| compound | symmetry | system | theory | remark | result | expt. |
|---|---|---|---|---|---|---|
| Al2CuIrRu2(110) | P4/mmm, tetragonal | film thickness 8.4 Å | PBEsol | - | E_surf 2.3 J/m2 | - |
| Bi2GaIn(110) | I-42d, tetragonal | film thickness 4.6 Å | r2SCAN | - | average distance from each atom to its closest neighbor 2.763 Å; film thickness measured between the outermost atomic centers 3.174 Å; closest atom–atom distance 2.711 Å | - |
| La2MgCa(110) | P4/mmm, tetragonal | film thickness 11.3 Å | HSE03+SOC | - | electronic DOS in a window of about ±0.2 eV centered on the Fermi energy 0.972 states/eV per atom | - |
| LiLa2FeO6 | R-3 | Be substituting for Fe, 1 in 4 | evGW@r2SCAN | not the ground state | theoretical largest Eg near the Fermi energy 2.319 eV; theoretical energy gap between occupied and unoccupied states 2.319 eV | - |
| Al2Ga3InAs6(100) | C2, monoclinic | film thickness 18.2 Å | r2SCAN+D3(BJ)-ATM | - | electron affinity (EA) 4.1 eV | - |
| SbS2 | C2/m, monoclinic | - | r2SCAN+D3(BJ) | - | formation energy from the elements -0.3 eV atom⁻¹ | - |
| AlCoRuHf | F-43m, cubic | Ga_Al, 1 out of 8 | r2SCAN | - | electronic DOS in a window of about ±0.4 eV centered on the Fermi energy 0.163 states/eV per atom | - |
| PtNi2 | - | (001) film, about 11 Å thick, with Cu for the outermost Ni | HSE06 | doubtful: the cells may be in different spin or electronic states, so their differences needn't come from the stated change | workfunction 4.8 eV | - |
| Ni3PdCo | Cm, monoclinic | - | PBEsol | - | lattice parameter a 4.396 Å; unit-cell parameter b 2.539 Å; lattice constant c 10.31 Å; density ρ 9.960 g/cm^3; average distance from each atom to its closest neighbor 2.455 Å; average distance between Co and its 12 nearest neighbours 2.486 Å | - |
| TaLaBa2O6 | R-3, rhombohedral | Zr_La, 1 out of 4 | PBEsol | - | ΔE_sub 0.6 eV | - |
| AlZrHf2 | P4/mmm, tetragonal | V_Zr^×, 32 atoms/cell | PBEsol | - | electronic DOS in a window of about ±0.4 eV centered on the Fermi energy 0.817 states/eV per atom | - |
| Pd8Te(100) | I4/mmm, tetragonal | film thickness 8.3 Å | HSE06 | - | theoretical band gap Eg 0.0 eV | - |
| Al2Co3Si(110) | P4/mmm, tetragonal | film thickness 7.9 Å | PBEsol | - | E_surf 2.0 J/m2 | - |
| V5B2C | I4/mcm, tetragonal | - | r2SCAN+D3(BJ) | - | formation energy from the elements -0.7 eV atom⁻¹ | - |
| Ge2Sb2Se5 | P-3m1, trigonal | two-dimensional structure, 1 layer thick | LDA | - | theoretical band gap Eg 0.5 eV | - |
| V3W3Cr2 | - | (010) film, about 8 Å thick ({110} on the underlying tetragonal axes), with Ta for the outermost V | HSE06 | - | theoretical band gap Eg 0.0 eV | - |
| GaAlSb2 | Pmn21 | (100) surface, 13.0 Å film | HSEsol+SOC | - | theoretical band gap Eg 1.1 eV | - |
| MoTaTe4 | Pmn21, orthorhombic | two-dimensional structure, 2-layer stack | LDA | - | electronic DOS in a window of about ±0.2 eV centered on the Fermi energy 0.452 states/eV per atom | - |
| Sn2Nb(001) | I4/mmm, tetragonal | film thickness 13.9 Å | HSE06 | - | theoretical band gap Eg 0.0 eV | bulk Sn2Nb (Fddd): band gap = 0 eV (a metal, no gap) |
| In5Zr2Mg | Pbam, orthorhombic | Pb_In (site 2 of 3), 1 out of 20 | r2SCAN+rVV10 | - | ΔE_sub 0.8 eV | - |
| TiZrPb2O6 | Cm, monoclinic | V_Pb^× (5-fold site), 40 atoms/cell | GW (G0W0@r2SCAN) | - | theoretical largest Eg near the Fermi energy 2.700 eV; theoretical energy gap between occupied and unoccupied states 1.863 eV | - |
| LaC8(10-11) | P6/mmm, hexagonal | film thickness 9.5 Å | PBEsol | - | E_surf 1.8 J/m2 | - |
| SnTi2NbS8 | C2, monoclinic | two-dimensional structure, 1 layer thick | rVV10 | - | workfunction 5.8 eV | - |
| Er2Mg(001) | I4/mmm, tetragonal | film thickness 6.6 Å | PBEsol+U | doubtful | workfunction 3.1 eV | - |